| compound | space group | system | method | remark | computed bandgap [eV] | measured |
|---|---|---|---|---|---|---|
| Y4C3 | I-43d | at 4.5 GPa | GW (G₀W₀@HSE06) | - | 0.88 | - |
| UO3 | P212121 | - | DD-r²SCANH | - | 4.43 | UO3 (phase not stated): band gap = 2.3 eV |
| monoclinic Ba<sub>2</sub>SiO<sub>4</sub> | P2<sub>1</sub>/m, monoclinic | -2.4% biaxial strain in the (100) plane | HSE06 | - | 6.17 | - |
| CsZn4Bi3 | P4/mmm | - | optB86b-vdW | - | 0.00 | - |
| monoclinic ordered Si<sub>1.5</sub>Ge<sub>0.5</sub>C<sub>3</sub> | Cm, monoclinic | - | WC | - | 0.34 | - |
| cubic ordered Hf<sub>0.75</sub>Ti<sub>0.25</sub>O<sub>2</sub> | Pm-3m, cubic | - | DD-PBE0 | - | 2.95 | - |
| trigonal SiSe<sub>2</sub> | P-3m1, trigonal | -3% uniaxial strain along [11-20], other dimensions held | SOGGA11 | doubtful: the gap is so narrow that the bands may be crossed or inverted | 0.10 | unstrained SiSe2 (phase not stated): band gap = 2.4 eV |
| monoclinic Sr<sub>2</sub>IrGa<sub>2</sub> | C2/m, monoclinic | - | PBEsol+SOC | - | 0.00 | - |
| monoclinic NaO<sub>2</sub>Cl | C2/c, monoclinic | - | HSE06 | - | 4.35 | - |
| trigonal Y<sub>3</sub>PtLi<sub>2</sub> | P-3m1, trigonal | - | TASK | - | 0.00 | - |
| WOBr4 | I4 | -1.5% biaxial strain in the (001) plane | LDA | - | 0.98 | - |
| triclinic C<sub>5</sub>H<sub>4</sub>N<sub>2</sub>O<sub>3</sub>Se<sub>2</sub> | P-1, triclinic | on the lattice of C5H4N2O3S2 | HSE06+D3(BJ) | - | 2.96 | - |